DFT results

At the DFT (r2SCAN) level, MnCu3N (Pm-3m) shows a volume per atom of 12 Å³/atom.
According to PET-OMat-S (machine-learned potential), Sn₃Hf₅B₄N₄ (Cm) has a bulk modulus K of 106 GPa.
At the DFT (r2SCAN) level, a neutral Ni vacancy in NiCo₂Ti (P4/mmm) (32-atom cell) (remark: doubtful) shows an electronic DOS in a window of about ±0.4 eV centered on the Fermi energy of 0.516 states/eV per atom, a near-E_F spin polarization of -77.99 %, a total spin moment m_s of the cell of 14.23 Bohr magnetons and a largest local magnetic moment (spin contribution) of 1.393 Bohr magnetons.
According to HISS, Y incorporated on the Ca sublattice in PbFCl-type CaHCl (1 in 8) has a theoretical widest band gap in the vicinity of the Fermi level of 4.467 eV, a theoretical occupied-unoccupied gap of 0.862 eV, a total spin moment m_s of the cell of 1 Bohr magnetons and a largest local magnetic moment (spin contribution) of 0.262 Bohr magnetons.
According to HISS, Cd₃Mg₂STe₄(112̄0) surface (R3m) (6.7 Å film) has a CBM depth below vacuum of 3.2 eV.
At the DFT (PBEsol) level, the (11-20) surface of MgLaPt2Al2 (P-3m1) (8.8 Å film) shows a vacuum work function of 4.1 eV.
According to rVV10, ScLaH₂I₄ (C2/m) has an E_form of -1.4 eV/atom.
At the AM05 level, FeMnGe (P6̄2m) shows an electronic DOS in a window of about ±0.4 eV centered on the Fermi energy of 0.830 states/eV per atom, a near-E_F spin polarization of -15.19 % and a largest local magnetic moment (spin contribution) of 2.910 Bohr magnetons.
According to hybrid DFT (HSE06), AlZnPdTi(110) surface (F4̄3m) (4.4 Å film) (remark: doubtful: it includes the strain energy of another functional's geometry) has a surface energy per unit area of 1.5 J m⁻².
At the DFT (r2SCAN) level, InAu(001) surface (Cmcm) (12.8 Å film) shows a surface energy per unit area of 0.8 J m⁻².
At the DFT (LDA) level, L12 Pd₃Ti(311) surface (Pm3̄m) (5.8 Å film) (remark: doubtful: it includes the strain energy of another functional's geometry) shows a surface energy per unit area of 2.5 J m⁻².
At the hybrid DFT (HSE06) level, the (10-10) surface of AgBr3 (R-3m) (12.1 Å film) shows an ionization potential (IP) of 7.0 eV.